Q: What does r2SCAN+rVV10 give for a free-standing (101) slab of tetragonal (P42/nmc) ZrO2 with 6 cation layers (indexed on a 3.6 × 3.6 × 5.2 Å cell, bare, doped with 1 Al for Zr and 1 interstitial H per 45 Å² cell, dopants in the second cation layer) (remark: this method missed its lab check; the doped film is only metastable with the dopants in the middle)?
A: The solute segregation energy E_segr from the film's mid-thickness (negative for favourable segregation) is -0.508 eV per Al.